Calculated properties

* CCHCHCHO* → CCHCCHO* + H* on Mo(321): rev-vdW-DF2 C–H distance in the transition state, breaking bond 1.67 angstrom, ν_imag of the transition state (magnitude, slab frozen) 922 cm-1, Bader charge on the adsorbate in the transition state (net) -2.16 e, ZPE correction to Ea,fwd -0.15 eV
* HCN(ads) → CN(ads) + H(ads) on Si-terminated RhSi(011) (MnP type, axes b < a < c): rev-vdW-DF2 C–H distance in the transition state, breaking bond 1.62 angstrom, ν_imag of the transition state (magnitude, slab frozen) 714 cm-1, Bader charge on the adsorbate in the transition state (net) -0.93 e, ZPE correction to Ea,fwd -0.15 eV
* the reaction CHCHCHCHCH* → CHCHCCHCH* + H* on Si-terminated PtSi(011) (axes b < a < c): rev-vdW-DF2 C–H distance in the transition state, breaking bond 1.55 angstrom, ν_imag of the transition state (magnitude, slab frozen) 1098 cm-1, Bader charge on the adsorbate in the transition state (net) -1.76 e, ZPE correction to Ea,fwd -0.14 eV
* dissociation of cyclo[CH₂CH₂CH₂CH₂CHCH]* into cyclo[CH₂CH₂CH₂CHCHCH]* and H* on the Si-terminated (112) surface of tetragonal MoSi₂: rev-vdW-DF2 C–H distance in the transition state, breaking bond 1.39 angstrom, ν_imag of the transition state (magnitude, slab frozen) 750 cm-1, Bader charge on the adsorbate in the transition state (net) -0.74 e, ZPE correction to Ea,fwd -0.18 eV
* splitting of chemisorbed CHOH into adsorbed COH and a hydrogen adatom on Al-terminated θ-CuAl₂(001): rev-vdW-DF2 C–H distance in the transition state, breaking bond 2.02 angstrom, ν_imag of the transition state (magnitude, slab frozen) 550 cm-1, Bader charge on the adsorbate in the transition state (net) -1.79 e, ZPE correction to Ea,fwd -0.17 eV
* reaction Ru(C2H5)Cp(CO)2* + O* → Ru(C2H4)Cp(CO)2* + OH* on Ru(10-15): rev-vdW-DF2 C–H distance in the transition state, breaking bond 1.44 angstrom, dTS(H-O), forming bond 1.25 angstrom, ν_imag of the transition state (magnitude, slab frozen) 1581 cm-1, Bader charge on the adsorbate in the transition state (net) -1.69 e, ZPE correction to Ea,fwd -0.09 eV
* the reaction CHF2* → CF2* + H* on Rh(111): rev-vdW-DF2 C–H distance in the transition state, breaking bond 1.35 angstrom, ν_imag of the transition state (magnitude, slab frozen) 174 cm-1, Bader charge on the adsorbate in the transition state (net) -0.27 e, ZPE correction to Ea,fwd -0.12 eV
* reaction Ti(CH3CH(CH3)O)2* → Ti(CH3CH(CH3)O)(CH3C(CH3)O)* + H* on Al-terminated Al3Ti(110): rev-vdW-DF2 (remark: the barrier may be too low, as DFT didn't follow the whole path) C–H distance in the transition state, breaking bond 1.59 angstrom, ν_imag of the transition state (magnitude, slab frozen) 893 cm-1, Bader charge on the adsorbate in the transition state (net) -0.95 e, ZPE correction to Ea,fwd -0.16 eV
* CH₃C(CH₂)(CH₃)NH₂* → CH₃C(CH)(CH₃)NH₂* + H* on Cu(111): rev-vdW-DF2 C–H distance in the transition state, breaking bond 1.83 angstrom, ν_imag of the transition state (magnitude, slab frozen) 811 cm-1, Bader charge on the adsorbate in the transition state (net) -0.36 e, ZPE correction to Ea,fwd -0.16 eV
* elementary step cyclo[CCH(O)CH₂CH₂CHCHCH₂CH₂]* + O* -> cyclo[CCH(O)CH₂CH₂CCHCH₂CH₂]* + OH* on the Ir(111) surface: rev-vdW-DF2 C–H distance in the transition state, breaking bond 1.38 angstrom, dTS(H-O), forming bond 1.31 angstrom, ν_imag of the transition state (magnitude, slab frozen) 1600 cm-1, Bader charge on the adsorbate in the transition state (net) -1.18 e, ZPE correction to Ea,fwd -0.16 eV
* CH₂CHCO* → CHCHCO* + H* on Co(0001): rev-vdW-DF2 C–H distance in the transition state, breaking bond 1.64 angstrom, ν_imag of the transition state (magnitude, slab frozen) 815 cm-1, Bader charge on the adsorbate in the transition state (net) -1.02 e, ZPE correction to Ea,fwd -0.14 eV
* cleavage of hydrogen from surface-bound CH₃C(CH₂)N, with CH₃C(CH)N and H both staying adsorbed, on Al₃Ta(110) terminated by aluminum: rev-vdW-DF2 C–H distance in the transition state, breaking bond 1.64 angstrom, ν_imag of the transition state (magnitude, slab frozen) 1026 cm-1, Bader charge on the adsorbate in the transition state (net) -2.59 e, ZPE correction to Ea,fwd -0.20 eV
* CH₃CO* → CH₂CO* + H* on Ni(111): rev-vdW-DF2 C–H distance in the transition state, breaking bond 1.57 angstrom, ν_imag of the transition state (magnitude, slab frozen) 904 cm-1, Bader charge on the adsorbate in the transition state (net) -0.54 e, ZPE correction to Ea,fwd -0.15 eV
* reaction Co(tmeda)Cl2* → Co(CH3N(CH2)CH2CH2N(CH3)CH3)Cl2* + H* on Si-terminated CoSi2(111), tmeda: tetramethylethylenediamine: rev-vdW-DF2 C–H distance in the transition state, breaking bond 1.64 angstrom, ν_imag of the transition state (magnitude, slab frozen) 590 cm-1, Bader charge on the adsorbate in the transition state (net) -0.61 e, ZPE correction to Ea,fwd -0.17 eV
* reaction Ta(Cp)* → Ta(cyclo[CCHCHCHCH])* + H* on N-terminated ε-TaN(10-11): rev-vdW-DF2 C–H distance in the transition state, breaking bond 1.51 angstrom, ν_imag of the transition state (magnitude, slab frozen) 1136 cm-1, Bader charge on the adsorbate in the transition state (net) 0.42 e, ZPE correction to Ea,fwd -0.13 eV
* CHOH* dissociation into COH* and H* on the Si-terminated C49-TiSi₂(021) surface (a < c < b): rev-vdW-DF2 C–H distance in the transition state, breaking bond 1.59 angstrom, ν_imag of the transition state (magnitude, slab frozen) 1011 cm-1, Bader charge on the adsorbate in the transition state (net) -1.38 e, ZPE correction to Ea,fwd -0.17 eV
* *CH₃CH(CH₃)NCHCH₃ → *CH₃CH(CH₃)NCCH₃ + *H on the Al/Ni-terminated NiAl(110) facet: rev-vdW-DF2 C–H distance in the transition state, breaking bond 1.60 angstrom, ν_imag of the transition state (magnitude, slab frozen) 750 cm-1, Bader charge on the adsorbate in the transition state (net) -0.99 e, ZPE correction to Ea,fwd -0.15 eV
* CH₃C(CH₂)CH₃* → CH₃C(CH₂)CH₂* + H* on W(110): rev-vdW-DF2 C–H distance in the transition state, breaking bond 1.47 angstrom, ν_imag of the transition state (magnitude, slab frozen) 892 cm-1, Bader charge on the adsorbate in the transition state (net) -0.80 e, ZPE correction to Ea,fwd -0.10 eV
* reaction Co(acac)2* → Co(CH3C(O)CHC(CH2)O)(acac)* + H* on Co/Si-terminated CoSi(100), acac: acetylacetonate: rev-vdW-DF2 C–H distance in the transition state, breaking bond 1.59 angstrom, ν_imag of the transition state (magnitude, slab frozen) 792 cm-1, Bader charge on the adsorbate in the transition state (net) -0.61 e, ZPE correction to Ea,fwd -0.12 eV
* the reaction CH3N(CH3)CH2C(CH2)O* → CH3N(CH3)CHC(CH2)O* + H* on Ni-terminated δ-Ni2Si(100) (axes b < a < c): rev-vdW-DF2 C–H distance in the transition state, breaking bond 1.44 angstrom, ν_imag of the transition state (magnitude, slab frozen) 468 cm-1, Bader charge on the adsorbate in the transition state (net) -0.30 e, ZPE correction to Ea,fwd -0.22 eV
* cleavage of hydrogen from surface-bound CH₃C(C)CH₃, with CH₃C(C)CH₂ and H both staying adsorbed, on Mo₅Si₃(110) terminated by silicon: rev-vdW-DF2 C–H distance in the transition state, breaking bond 1.68 angstrom, ν_imag of the transition state (magnitude, slab frozen) 828 cm-1, Bader charge on the adsorbate in the transition state (net) -1.44 e, ZPE correction to Ea,fwd -0.19 eV
* the reaction CH2CHCH* → CHCHCH* + H* on Ni/Si-terminated NiSi(111): rev-vdW-DF2 C–H distance in the transition state, breaking bond 1.58 angstrom, ν_imag of the transition state (magnitude, slab frozen) 769 cm-1, Bader charge on the adsorbate in the transition state (net) -1.75 e, ZPE correction to Ea,fwd -0.18 eV